Relaxed structures from a DFT study of these cases:
- a 2-atom Sn cluster on Si(111), with one CH3 on each top Si atom
- a single Sn adatom on Si(111), with one CH3 on each top Si atom
- a 3-atom Sn cluster on Si(111), with one CH3 on each top Si atom
- a 4-atom Sn cluster on Si(111), with one CH3 on each top Si atom
- a 5-atom Sn cluster on Si(111), with one CH3 on each top Si atom
- a 6-atom Sn cluster on Si(111), with one CH3 on each top Si atom

They can include metastable forms and reference structures, such as a clean host or a free molecule. Learned potentials proposed many of the starting structures, and made any amorphous part.

A slab (C9H36Si54Sn, net moment 2 μB), relaxed in r2SCAN+rVV10 with the first 27 atoms held:
100
Lattice="11.531 0 0 -5.7655 9.9861 0 0 0 29.4" pbc="T T F"
H 1.919 1.111 2
H 5.762 1.111 2
H 9.606 1.111 2
H -0.003 4.44 2
H 3.841 4.44 2
H 7.684 4.44 2
H -1.925 7.769 2
H 1.919 7.769 2
H 5.762 7.769 2
Si 1.919 1.111 3.496
Si 5.762 1.111 3.496
Si 9.606 1.111 3.496
Si -0.003 4.44 3.496
Si 3.841 4.44 3.496
Si 7.684 4.44 3.496
Si -1.925 7.769 3.496
Si 1.919 7.769 3.496
Si 5.762 7.769 3.496
Si 3.841 0.002 4.28
Si 7.684 0.002 4.28
Si 11.528 0.002 4.28
Si 1.919 3.33 4.28
Si 5.762 3.33 4.28
Si 9.606 3.33 4.28
Si -0.003 6.659 4.28
Si 3.841 6.659 4.28
Si 7.684 6.659 4.28
Si 3.839 0.001 6.628
Si 7.685 0 6.628
Si 11.528 0.002 6.629
Si -1.922 3.331 6.627
Si 1.916 3.332 6.627
Si 5.763 3.332 6.628
Si -0.004 6.655 6.627
Si 3.84 6.659 6.629
Si 7.684 6.659 6.629
Si -0.002 2.22 7.414
Si 3.839 2.222 7.404
Si 7.687 2.221 7.403
Si -1.926 5.549 7.413
Si 1.919 5.55 7.412
Si 5.762 5.55 7.412
Si -3.847 8.877 7.412
Si -0.004 8.875 7.402
Si 3.841 8.877 7.412
Si -0.003 8.864 9.75
Si -0.002 2.221 9.765
Si 3.829 2.229 9.752
Si 7.697 2.227 9.751
Si -1.924 5.549 9.764
Si 1.918 5.55 9.763
Si 5.763 5.551 9.762
Si -3.847 8.878 9.762
Si 3.842 8.878 9.762
Si 5.763 1.11 10.485
Si 1.919 1.109 10.554
Si 9.609 1.109 10.554
Si -0.002 4.44 10.554
Si 3.842 4.444 10.552
Si 7.683 4.441 10.552
Si -1.927 7.768 10.553
Si 1.922 7.769 10.552
Si 5.763 7.769 10.552
C 5.763 1.094 12.408
C 1.932 1.112 12.459
C 9.608 1.112 12.459
C -0.005 4.439 12.459
C 3.832 4.448 12.457
C 7.675 4.423 12.457
C -1.928 7.761 12.458
C 1.909 7.779 12.458
C 5.761 7.768 12.457
H 6.376 0.261 12.759
H 4.732 0.974 12.754
H 6.176 2.044 12.763
H 10.024 2.042 12.85
H 8.279 3.602 12.848
H -1.018 4.324 12.848
H 2.817 4.342 12.843
H 6.662 4.304 12.848
H 4.242 5.381 12.847
H -1.322 6.941 12.848
H -2.942 7.639 12.844
H 0.894 7.67 12.846
H 4.747 7.66 12.847
H 2.529 0.287 12.853
H 10.207 0.288 12.85
H 0.921 1.006 12.857
H 8.598 1.007 12.862
H 2.348 2.042 12.852
H 0.599 3.619 12.852
H 4.427 3.63 12.87
H 0.401 5.372 12.852
H 8.078 5.353 12.861
H 6.36 6.945 12.851
H 2.507 6.959 12.858
H -1.529 8.691 12.867
H 2.318 8.711 12.853
H 6.172 8.7 12.85
Sn 5.711 1.287 15.28

A slab (C9H36Si54Sn, net moment 2 μB), relaxed in r2SCAN+rVV10 with the first 27 atoms held:
100
Lattice="11.531 0 0 -5.7655 9.9861 0 0 0 29.4" pbc="T T F"
H 1.919 1.111 2
H 5.762 1.111 2
H 9.606 1.111 2
H -0.003 4.44 2
H 3.841 4.44 2
H 7.684 4.44 2
H -1.925 7.769 2
H 1.919 7.769 2
H 5.762 7.769 2
Si 1.919 1.111 3.496
Si 5.762 1.111 3.496
Si 9.606 1.111 3.496
Si -0.003 4.44 3.496
Si 3.841 4.44 3.496
Si 7.684 4.44 3.496
Si -1.925 7.769 3.496
Si 1.919 7.769 3.496
Si 5.762 7.769 3.496
Si 3.841 0.002 4.28
Si 7.684 0.002 4.28
Si 11.528 0.002 4.28
Si 1.919 3.33 4.28
Si 5.762 3.33 4.28
Si 9.606 3.33 4.28
Si -0.003 6.659 4.28
Si 3.841 6.659 4.28
Si 7.684 6.659 4.28
Si 3.842 0.003 6.627
Si 7.688 0.002 6.627
Si 11.526 0.003 6.627
Si 1.919 3.33 6.628
Si 5.763 3.33 6.628
Si 9.606 3.326 6.626
Si -0.001 6.657 6.627
Si 3.841 6.659 6.628
Si 7.683 6.658 6.627
Si -0.002 2.221 7.414
Si 3.841 2.221 7.413
Si 7.684 2.22 7.413
Si -1.925 5.546 7.402
Si 1.92 5.548 7.412
Si 5.762 5.548 7.412
Si -3.848 8.88 7.402
Si 0 8.878 7.403
Si 3.842 8.877 7.413
Si -1.924 5.534 9.749
Si -3.857 8.886 9.75
Si 0.012 8.884 9.75
Si -0.002 2.221 9.764
Si 3.842 2.221 9.762
Si 7.686 2.219 9.764
Si 1.921 5.548 9.762
Si 5.763 5.548 9.762
Si 3.843 8.878 9.764
Si -1.923 7.768 10.483
Si 1.921 1.113 10.554
Si 5.763 1.111 10.554
Si 9.608 1.11 10.554
Si 0.001 4.44 10.554
Si 3.843 4.439 10.553
Si 7.683 4.438 10.553
Si 1.923 7.766 10.554
Si 5.764 7.766 10.554
C -1.926 7.765 12.405
C 1.911 1.113 12.459
C 5.754 1.094 12.459
C 9.605 1.109 12.459
C 3.839 4.438 12.458
C 7.682 4.429 12.458
C -0.015 4.452 12.459
C 1.924 7.769 12.459
C 5.779 7.768 12.459
H 6.349 0.266 12.85
H 0.896 1.003 12.844
H 4.74 0.988 12.849
H 8.592 0.991 12.848
H 2.317 2.048 12.849
H 8.283 3.606 12.847
H -1.03 4.349 12.847
H 2.825 4.331 12.847
H 6.668 4.314 12.845
H -1.298 6.941 12.755
H 2.53 6.95 12.849
H -2.955 7.631 12.752
H -1.529 8.721 12.759
H 2.335 8.703 12.848
H 2.51 0.297 12.868
H 10.211 0.291 12.852
H 6.168 2.02 12.861
H 10.008 2.043 12.852
H 0.58 3.63 12.861
H 4.437 3.614 12.851
H 0.399 5.382 12.853
H 4.252 5.368 12.851
H 8.088 5.356 12.869
H 6.376 6.943 12.852
H 0.917 7.657 12.864
H 4.768 7.663 12.858
H 6.196 8.698 12.85
Sn -1.932 7.748 15.28

A slab (C9H36Si54Sn, net moment 2 μB), relaxed in PBEsol with the first 27 atoms held:
100
Lattice="11.531 0 0 -5.7655 9.9861 0 0 0 29.4" pbc="T T F"
H 1.919 1.111 2
H 5.762 1.111 2
H 9.606 1.111 2
H -0.003 4.44 2
H 3.841 4.44 2
H 7.684 4.44 2
H -1.925 7.769 2
H 1.919 7.769 2
H 5.762 7.769 2
Si 1.919 1.111 3.496
Si 5.762 1.111 3.496
Si 9.606 1.111 3.496
Si -0.003 4.44 3.496
Si 3.841 4.44 3.496
Si 7.684 4.44 3.496
Si -1.925 7.769 3.496
Si 1.919 7.769 3.496
Si 5.762 7.769 3.496
Si 3.841 0.002 4.28
Si 7.684 0.002 4.28
Si 11.528 0.002 4.28
Si 1.919 3.33 4.28
Si 5.762 3.33 4.28
Si 9.606 3.33 4.28
Si -0.003 6.659 4.28
Si 3.841 6.659 4.28
Si 7.684 6.659 4.28
Si 3.841 0.004 6.625
Si 7.687 0.003 6.625
Si 11.526 0.004 6.625
Si 1.919 3.33 6.626
Si 5.762 3.33 6.626
Si 9.606 3.327 6.625
Si -0.002 6.658 6.625
Si 3.841 6.659 6.626
Si 7.682 6.659 6.625
Si -0.003 2.222 7.409
Si 3.84 2.222 7.408
Si 7.683 2.221 7.408
Si -1.926 5.547 7.4
Si 1.92 5.549 7.408
Si 5.762 5.549 7.408
Si -3.848 8.88 7.4
Si -0.001 8.878 7.4
Si 3.841 8.877 7.408
Si -1.925 5.535 9.747
Si -3.859 8.887 9.747
Si 0.011 8.885 9.747
Si -0.003 2.221 9.756
Si 3.841 2.222 9.755
Si 7.685 2.221 9.756
Si 1.92 5.549 9.755
Si 5.762 5.549 9.755
Si 3.841 8.879 9.756
Si 1.92 1.115 10.548
Si 5.761 1.115 10.545
Si 9.606 1.111 10.547
Si 0 4.44 10.546
Si 3.841 4.44 10.546
Si 7.681 4.439 10.548
Si -1.925 7.769 10.482
Si 1.922 7.766 10.548
Si 5.761 7.766 10.545
C 5.757 1.101 12.449
C -0.012 4.45 12.45
C -1.927 7.767 12.408
C 5.773 7.77 12.45
C 1.91 1.119 12.452
C 9.605 1.111 12.451
C 3.839 4.44 12.451
C 7.679 4.427 12.452
C 1.929 7.771 12.452
H 6.39 0.29 12.843
H 10.249 0.309 12.845
H 0.89 0.968 12.839
H 4.738 0.954 12.844
H 8.588 0.953 12.843
H 2.28 2.08 12.842
H 9.976 2.07 12.845
H 4.475 3.631 12.845
H 8.319 3.62 12.841
H -1.031 4.306 12.841
H 2.821 4.292 12.843
H 6.661 4.269 12.84
H 0.37 5.404 12.846
H 4.22 5.395 12.845
H -1.261 6.955 12.756
H 2.576 6.969 12.841
H 6.409 6.961 12.846
H -2.963 7.596 12.755
H 4.758 7.624 12.85
H -1.558 8.749 12.758
H 2.307 8.73 12.841
H 6.157 8.724 12.843
H 2.547 0.322 12.868
H 6.138 2.052 12.852
H 0.621 3.644 12.852
H 8.051 5.377 12.87
H 0.92 7.617 12.867
Sn -1.93 7.757 15.208

A slab (C9H36Si54Sn, net moment 2 μB), relaxed in rev-vdW-DF2 with the first 27 atoms held:
100
Lattice="11.531 0 0 -5.7655 9.9861 0 0 0 29.4" pbc="T T F"
H 1.919 1.111 2
H 5.762 1.111 2
H 9.606 1.111 2
H -0.003 4.44 2
H 3.841 4.44 2
H 7.684 4.44 2
H -1.925 7.769 2
H 1.919 7.769 2
H 5.762 7.769 2
Si 1.919 1.111 3.496
Si 5.762 1.111 3.496
Si 9.606 1.111 3.496
Si -0.003 4.44 3.496
Si 3.841 4.44 3.496
Si 7.684 4.44 3.496
Si -1.925 7.769 3.496
Si 1.919 7.769 3.496
Si 5.762 7.769 3.496
Si 3.841 0.002 4.28
Si 7.684 0.002 4.28
Si 11.528 0.002 4.28
Si 1.919 3.33 4.28
Si 5.762 3.33 4.28
Si 9.606 3.33 4.28
Si -0.003 6.659 4.28
Si 3.841 6.659 4.28
Si 7.684 6.659 4.28
Si 3.841 0.004 6.636
Si 7.688 0.003 6.635
Si 11.525 0.004 6.636
Si 1.919 3.331 6.637
Si 5.762 3.33 6.637
Si 9.605 3.327 6.635
Si -0.002 6.658 6.636
Si 3.841 6.659 6.637
Si 7.682 6.659 6.636
Si -0.003 2.222 7.433
Si 3.84 2.222 7.432
Si 7.683 2.22 7.433
Si -1.926 5.546 7.421
Si 1.919 5.549 7.432
Si 5.762 5.549 7.432
Si -3.849 8.881 7.421
Si 0 8.879 7.421
Si 3.841 8.878 7.433
Si -0.004 2.222 9.791
Si 3.841 2.222 9.789
Si 7.684 2.22 9.791
Si -1.926 5.535 9.777
Si 1.919 5.55 9.789
Si 5.762 5.55 9.789
Si -3.859 8.887 9.777
Si 0.011 8.885 9.777
Si 3.842 8.879 9.791
Si -1.925 7.769 10.516
Si 1.919 1.115 10.588
Si 5.761 1.112 10.588
Si 9.606 1.112 10.588
Si -0.002 4.442 10.588
Si 3.841 4.44 10.587
Si 7.681 4.439 10.587
Si 1.921 7.767 10.588
Si 5.763 7.767 10.588
C -1.926 7.768 12.447
C 1.912 1.116 12.502
C 5.754 1.096 12.502
C 9.605 1.111 12.503
C 3.839 4.44 12.502
C 7.681 4.431 12.502
C -0.015 4.455 12.503
C 1.925 7.772 12.502
C 5.78 7.77 12.503
H -1.272 6.955 12.8
H -2.957 7.606 12.798
H -1.552 8.739 12.805
H 2.537 0.31 12.914
H 6.377 0.28 12.896
H 10.237 0.303 12.897
H 0.893 0.978 12.891
H 4.737 0.962 12.897
H 8.589 0.968 12.896
H 6.146 2.041 12.906
H 2.296 2.068 12.895
H 9.989 2.063 12.898
H 0.607 3.642 12.907
H 4.463 3.625 12.897
H 8.309 3.617 12.892
H -1.034 4.324 12.895
H 2.821 4.306 12.895
H 6.663 4.288 12.892
H 0.378 5.403 12.9
H 4.232 5.388 12.897
H 8.066 5.375 12.914
H 2.557 6.962 12.894
H 6.404 6.955 12.899
H 0.914 7.632 12.912
H 4.765 7.637 12.905
H 2.314 8.722 12.893
H 6.175 8.717 12.897
Sn -1.946 7.723 15.395

A slab (C9H36Si54Sn2, net moment 2 μB), relaxed in r2SCAN+rVV10 with the first 27 atoms held:
101
Lattice="11.531 0 0 -5.7655 9.9861 0 0 0 29.4" pbc="T T F"
H 1.919 1.111 2
H 5.762 1.111 2
H 9.606 1.111 2
H -0.003 4.44 2
H 3.841 4.44 2
H 7.684 4.44 2
H -1.925 7.769 2
H 1.919 7.769 2
H 5.762 7.769 2
Si 1.919 1.111 3.496
Si 5.762 1.111 3.496
Si 9.606 1.111 3.496
Si -0.003 4.44 3.496
Si 3.841 4.44 3.496
Si 7.684 4.44 3.496
Si -1.925 7.769 3.496
Si 1.919 7.769 3.496
Si 5.762 7.769 3.496
Si 3.841 0.002 4.28
Si 7.684 0.002 4.28
Si 11.528 0.002 4.28
Si 1.919 3.33 4.28
Si 5.762 3.33 4.28
Si 9.606 3.33 4.28
Si -0.003 6.659 4.28
Si 3.841 6.659 4.28
Si 7.684 6.659 4.28
Si 3.84 0.001 6.629
Si 7.683 0.001 6.63
Si 11.526 0.001 6.63
Si 1.917 3.331 6.629
Si 5.763 3.331 6.629
Si 9.604 3.332 6.629
Si -0.004 6.658 6.63
Si 3.84 6.659 6.63
Si 7.683 6.657 6.629
Si -0.006 2.222 7.409
Si 3.84 2.221 7.407
Si 7.684 2.221 7.411
Si -1.926 5.55 7.415
Si 1.917 5.55 7.412
Si 5.761 5.549 7.413
Si -3.848 8.876 7.408
Si -0.004 8.877 7.411
Si 3.839 8.878 7.413
Si -0.009 2.224 9.758
Si 3.842 2.223 9.756
Si 7.686 2.223 9.762
Si -1.926 5.55 9.767
Si 1.917 5.551 9.764
Si 5.763 5.551 9.764
Si -3.849 8.874 9.758
Si -0.004 8.876 9.762
Si 3.84 8.879 9.764
Si 1.916 1.111 10.526
Si 5.763 1.111 10.54
Si 3.839 4.441 10.547
Si 9.605 1.111 10.553
Si -0.004 4.441 10.554
Si 7.683 4.44 10.555
Si -1.927 7.771 10.553
Si 1.918 7.769 10.552
Si 5.761 7.769 10.554
C 1.913 1.108 12.435
C 5.76 1.115 12.448
C 9.605 1.112 12.459
C -0.006 4.436 12.46
C 3.836 4.432 12.455
C 7.678 4.435 12.46
C -1.934 7.777 12.46
C 1.914 7.77 12.458
C 5.758 7.767 12.46
H 2.529 0.292 12.818
H 6.363 0.298 12.849
H 0.901 0.984 12.824
H 4.744 1.004 12.834
H 8.591 1.006 12.849
H 2.317 2.047 12.821
H 6.168 2.052 12.834
H 4.44 3.605 12.837
H -1.021 4.327 12.848
H 2.824 4.315 12.845
H -2.949 7.656 12.844
H 0.899 7.661 12.844
H 4.743 7.657 12.846
H 10.202 0.287 12.853
H 10.019 2.042 12.853
H 0.593 3.613 12.853
H 8.277 3.611 12.854
H 6.665 4.323 12.85
H 0.405 5.368 12.855
H 4.248 5.359 12.857
H 8.087 5.366 12.858
H 2.513 6.948 12.852
H 6.357 6.942 12.852
H -1.326 6.963 12.858
H -1.536 8.715 12.852
H 2.324 8.702 12.851
H 6.168 8.697 12.858
Sn 4.794 2.438 15.825
Sn 2.304 1.253 15.916

A slab (C9H36Si54Sn2, net moment 2 μB), relaxed in r2SCAN+rVV10 with the first 27 atoms held:
101
Lattice="11.531 0 0 -5.7655 9.9861 0 0 0 29.4" pbc="T T F"
H 1.919 1.111 2
H 5.762 1.111 2
H 9.606 1.111 2
H -0.003 4.44 2
H 3.841 4.44 2
H 7.684 4.44 2
H -1.925 7.769 2
H 1.919 7.769 2
H 5.762 7.769 2
Si 1.919 1.111 3.496
Si 5.762 1.111 3.496
Si 9.606 1.111 3.496
Si -0.003 4.44 3.496
Si 3.841 4.44 3.496
Si 7.684 4.44 3.496
Si -1.925 7.769 3.496
Si 1.919 7.769 3.496
Si 5.762 7.769 3.496
Si 3.841 0.002 4.28
Si 7.684 0.002 4.28
Si 11.528 0.002 4.28
Si 1.919 3.33 4.28
Si 5.762 3.33 4.28
Si 9.606 3.33 4.28
Si -0.003 6.659 4.28
Si 3.841 6.659 4.28
Si 7.684 6.659 4.28
Si 3.841 0.003 6.629
Si 7.682 0.001 6.628
Si 11.527 0.003 6.629
Si 1.918 3.331 6.629
Si 5.761 3.33 6.628
Si 9.606 3.33 6.629
Si -0.002 6.66 6.628
Si 3.839 6.66 6.628
Si 7.684 6.659 6.628
Si -0.003 2.222 7.414
Si 3.839 2.221 7.414
Si 7.683 2.22 7.41
Si 1.918 5.55 7.415
Si 5.761 5.55 7.408
Si -1.924 5.55 7.41
Si -3.847 8.88 7.41
Si -0.004 8.878 7.415
Si 3.839 8.88 7.411
Si -0.004 2.223 9.764
Si 3.84 2.222 9.765
Si 7.683 2.216 9.759
Si -1.923 5.55 9.759
Si 5.759 5.549 9.756
Si 1.917 5.55 9.765
Si -3.845 8.882 9.759
Si -0.004 8.877 9.766
Si 3.835 8.881 9.76
Si 7.683 4.438 10.533
Si 5.76 7.772 10.533
Si 1.917 1.113 10.553
Si 5.76 1.111 10.553
Si 9.606 1.113 10.553
Si -0.004 4.441 10.556
Si 3.84 4.441 10.554
Si -1.928 7.768 10.551
Si 1.918 7.768 10.557
C 7.686 4.448 12.439
C 5.759 7.77 12.441
C 1.915 1.108 12.459
C 5.762 1.113 12.458
C 9.602 1.117 12.459
C -0.004 4.444 12.461
C 3.845 4.444 12.46
C -1.932 7.764 12.458
C 1.919 7.77 12.462
H 2.526 0.292 12.85
H 0.903 0.985 12.848
H 4.753 0.973 12.85
H 8.591 0.986 12.848
H 6.144 2.058 12.848
H 9.993 2.058 12.848
H 8.311 3.649 12.841
H 6.679 4.327 12.841
H 4.236 5.386 12.85
H 8.079 5.401 12.805
H 6.388 6.961 12.82
H -2.948 7.647 12.845
H 4.748 7.627 12.828
H 6.145 8.71 12.839
H 6.388 0.31 12.85
H 10.22 0.308 12.854
H 2.314 2.044 12.853
H 0.6 3.624 12.854
H 4.466 3.636 12.851
H -1.015 4.333 12.858
H 2.837 4.313 12.856
H 0.405 5.377 12.853
H -1.326 6.945 12.85
H 2.532 6.959 12.858
H 0.907 7.645 12.854
H -1.53 8.698 12.855
H 2.315 8.709 12.853
Sn -3.136 5.86 15.805
Sn 5.737 6.594 15.872

A slab (C9H36Si54Sn2, net moment 2 μB), relaxed in PBEsol with the first 27 atoms held:
101
Lattice="11.531 0 0 -5.7655 9.9861 0 0 0 29.4" pbc="T T F"
H 1.919 1.111 2
H 5.762 1.111 2
H 9.606 1.111 2
H -0.003 4.44 2
H 3.841 4.44 2
H 7.684 4.44 2
H -1.925 7.769 2
H 1.919 7.769 2
H 5.762 7.769 2
Si 1.919 1.111 3.496
Si 5.762 1.111 3.496
Si 9.606 1.111 3.496
Si -0.003 4.44 3.496
Si 3.841 4.44 3.496
Si 7.684 4.44 3.496
Si -1.925 7.769 3.496
Si 1.919 7.769 3.496
Si 5.762 7.769 3.496
Si 3.841 0.002 4.28
Si 7.684 0.002 4.28
Si 11.528 0.002 4.28
Si 1.919 3.33 4.28
Si 5.762 3.33 4.28
Si 9.606 3.33 4.28
Si -0.003 6.659 4.28
Si 3.841 6.659 4.28
Si 7.684 6.659 4.28
Si 3.841 0.003 6.625
Si 7.682 0.001 6.625
Si 11.527 0.003 6.626
Si 1.918 3.331 6.626
Si 5.761 3.33 6.625
Si 9.606 3.33 6.625
Si -0.002 6.66 6.625
Si 3.839 6.66 6.625
Si 7.684 6.659 6.625
Si -0.003 2.222 7.408
Si 3.839 2.221 7.408
Si 7.683 2.22 7.404
Si 1.918 5.55 7.408
Si 5.761 5.55 7.402
Si -1.924 5.55 7.404
Si -3.847 8.88 7.403
Si -0.004 8.878 7.408
Si 3.839 8.88 7.404
Si 5.759 5.549 9.748
Si -0.004 2.223 9.756
Si 3.84 2.222 9.756
Si 7.683 2.216 9.75
Si -1.923 5.55 9.75
Si 1.917 5.55 9.757
Si -3.845 8.882 9.75
Si -0.004 8.877 9.757
Si 3.835 8.881 9.751
Si 1.917 1.113 10.543
Si 5.76 1.111 10.543
Si 9.606 1.113 10.543
Si -0.004 4.441 10.546
Si 3.84 4.441 10.544
Si 7.683 4.438 10.523
Si -1.928 7.768 10.541
Si 1.918 7.768 10.547
Si 5.76 7.772 10.523
C 1.915 1.108 12.448
C 5.762 1.113 12.448
C 9.602 1.117 12.448
C 3.845 4.444 12.45
C 7.686 4.448 12.429
C -1.932 7.764 12.448
C 5.759 7.77 12.43
C -0.004 4.444 12.451
C 1.919 7.77 12.452
H 2.564 0.309 12.841
H 6.426 0.327 12.841
H 10.258 0.325 12.845
H 0.898 0.944 12.839
H 4.748 0.932 12.841
H 8.586 0.945 12.839
H 2.28 2.069 12.844
H 6.111 2.083 12.839
H 9.96 2.083 12.839
H 0.638 3.641 12.845
H 4.504 3.652 12.842
H 8.349 3.665 12.832
H -1.019 4.292 12.849
H 2.832 4.272 12.847
H 6.674 4.286 12.832
H 0.372 5.402 12.844
H 4.203 5.41 12.841
H 8.046 5.425 12.796
H -1.289 6.962 12.841
H 2.57 6.975 12.849
H 6.426 6.977 12.811
H -2.952 7.606 12.836
H 0.903 7.604 12.845
H 4.744 7.586 12.819
H -1.563 8.723 12.846
H 2.282 8.733 12.844
H 6.112 8.735 12.83
Sn -3.136 5.86 15.795
Sn 5.737 6.594 15.863

A slab (C9H36Si54Sn2, net moment 2 μB), relaxed in rev-vdW-DF2 with the first 27 atoms held:
101
Lattice="11.531 0 0 -5.7655 9.9861 0 0 0 29.4" pbc="T T F"
H 1.919 1.111 2
H 5.762 1.111 2
H 9.606 1.111 2
H -0.003 4.44 2
H 3.841 4.44 2
H 7.684 4.44 2
H -1.925 7.769 2
H 1.919 7.769 2
H 5.762 7.769 2
Si 1.919 1.111 3.496
Si 5.762 1.111 3.496
Si 9.606 1.111 3.496
Si -0.003 4.44 3.496
Si 3.841 4.44 3.496
Si 7.684 4.44 3.496
Si -1.925 7.769 3.496
Si 1.919 7.769 3.496
Si 5.762 7.769 3.496
Si 3.841 0.002 4.28
Si 7.684 0.002 4.28
Si 11.528 0.002 4.28
Si 1.919 3.33 4.28
Si 5.762 3.33 4.28
Si 9.606 3.33 4.28
Si -0.003 6.659 4.28
Si 3.841 6.659 4.28
Si 7.684 6.659 4.28
Si 3.842 0.003 6.636
Si 7.683 0.001 6.635
Si 11.527 0.003 6.636
Si 1.919 3.331 6.637
Si 5.761 3.329 6.636
Si 9.606 3.33 6.636
Si -0.002 6.659 6.636
Si 3.839 6.66 6.636
Si 7.685 6.659 6.636
Si -0.003 2.221 7.43
Si 3.84 2.221 7.431
Si 7.684 2.22 7.426
Si -1.924 5.55 7.426
Si 1.919 5.549 7.431
Si 5.761 5.549 7.424
Si -3.846 8.879 7.426
Si -0.004 8.878 7.431
Si 3.839 8.879 7.427
Si -0.003 2.222 9.788
Si 3.84 2.221 9.789
Si 7.683 2.215 9.783
Si -1.922 5.549 9.782
Si 1.918 5.55 9.789
Si 5.76 5.549 9.78
Si -3.844 8.882 9.782
Si -0.002 8.877 9.789
Si 3.835 8.881 9.783
Si 1.918 1.112 10.583
Si 5.761 1.11 10.583
Si 9.607 1.112 10.583
Si -0.003 4.44 10.585
Si 3.841 4.441 10.583
Si 7.684 4.437 10.562
Si -1.927 7.767 10.579
Si 1.919 7.768 10.586
Si 5.761 7.772 10.561
C 1.917 1.107 12.499
C 5.763 1.113 12.499
C 9.603 1.116 12.498
C -0.002 4.443 12.5
C 3.846 4.443 12.499
C 7.687 4.446 12.478
C -1.931 7.764 12.496
C 1.92 7.77 12.502
C 5.76 7.771 12.478
H 2.553 0.301 12.892
H 6.412 0.318 12.893
H 10.245 0.317 12.896
H 4.75 0.949 12.893
H 0.901 0.958 12.891
H 8.588 0.961 12.891
H 2.296 2.06 12.896
H 6.127 2.073 12.891
H 9.975 2.074 12.891
H 0.628 3.633 12.895
H 4.492 3.645 12.893
H 8.335 3.655 12.881
H -1.016 4.305 12.9
H 2.834 4.287 12.898
H 6.675 4.297 12.881
H 0.386 5.393 12.894
H 4.216 5.402 12.892
H 8.058 5.413 12.85
H -1.301 6.955 12.891
H 2.558 6.968 12.9
H 6.411 6.971 12.864
H -2.951 7.621 12.885
H 0.905 7.619 12.896
H 4.745 7.604 12.868
H -1.549 8.715 12.896
H 2.296 8.725 12.895
H 6.126 8.727 12.878
Sn -3.126 5.845 15.921
Sn 5.725 6.609 15.987

A slab (C9H36Si54Sn3), relaxed in r2SCAN+rVV10 with the first 27 atoms held:
102
Lattice="11.531 0 0 -5.7655 9.9861 0 0 0 29.4" pbc="T T F"
H 1.919 1.111 2
H 5.762 1.111 2
H 9.606 1.111 2
H -0.003 4.44 2
H 3.841 4.44 2
H 7.684 4.44 2
H -1.925 7.769 2
H 1.919 7.769 2
H 5.762 7.769 2
Si 1.919 1.111 3.496
Si 5.762 1.111 3.496
Si 9.606 1.111 3.496
Si -0.003 4.44 3.496
Si 3.841 4.44 3.496
Si 7.684 4.44 3.496
Si -1.925 7.769 3.496
Si 1.919 7.769 3.496
Si 5.762 7.769 3.496
Si 3.841 0.002 4.28
Si 7.684 0.002 4.28
Si 11.528 0.002 4.28
Si 1.919 3.33 4.28
Si 5.762 3.33 4.28
Si 9.606 3.33 4.28
Si -0.003 6.659 4.28
Si 3.841 6.659 4.28
Si 7.684 6.659 4.28
Si 3.838 0.003 6.633
Si 7.681 0.002 6.633
Si 11.525 0.003 6.633
Si 1.916 3.332 6.633
Si 5.758 3.332 6.633
Si 9.603 3.332 6.633
Si -0.005 6.661 6.633
Si 3.838 6.661 6.632
Si 7.681 6.661 6.633
Si -0.008 2.223 7.422
Si 3.835 2.223 7.425
Si 7.679 2.223 7.422
Si -1.93 5.553 7.421
Si 1.915 5.552 7.424
Si 5.757 5.552 7.423
Si -3.852 8.881 7.425
Si -0.008 8.881 7.425
Si 3.835 8.88 7.424
Si -0.007 2.225 9.774
Si 3.835 2.225 9.779
Si 7.678 2.224 9.774
Si -1.928 5.557 9.773
Si 1.916 5.556 9.777
Si 5.754 5.557 9.776
Si -3.852 8.884 9.778
Si -0.008 8.883 9.778
Si 3.835 8.882 9.777
Si 1.911 1.117 10.576
Si 5.754 1.117 10.573
Si 9.599 1.117 10.566
Si -0.008 4.446 10.563
Si 3.834 4.445 10.575
Si 7.676 4.447 10.559
Si -1.933 7.775 10.573
Si 1.91 7.775 10.576
Si 5.755 7.776 10.574
C 1.897 1.117 12.482
C 5.747 1.114 12.479
C 9.582 1.112 12.472
C -0.025 4.439 12.468
C 3.829 4.444 12.481
C 7.675 4.441 12.467
C -1.942 7.769 12.478
C 1.9 7.769 12.482
C 5.746 7.773 12.48
H 8.562 0.998 12.846
H 8.301 3.629 12.844
H -1.041 4.283 12.839
H 2.496 0.295 12.878
H 6.36 0.302 12.874
H 10.18 0.292 12.874
H 0.881 1.01 12.867
H 4.734 0.989 12.866
H 2.307 2.05 12.876
H 9.984 2.045 12.873
H 6.141 2.052 12.873
H 0.601 3.642 12.872
H 4.433 3.623 12.873
H 2.816 4.33 12.87
H 6.668 4.304 12.864
H 0.336 5.388 12.87
H 4.236 5.377 12.873
H 8.07 5.381 12.861
H 2.506 6.95 12.874
H -1.333 6.953 12.871
H 6.361 6.961 12.874
H -2.955 7.645 12.865
H 4.733 7.644 12.866
H 0.886 7.651 12.867
H -1.544 8.705 12.876
H 2.302 8.703 12.879
H 6.138 8.712 12.874
Sn 8.189 2.428 15.865
Sn -1.845 5.002 15.859
Sn -0.943 2.758 17.195
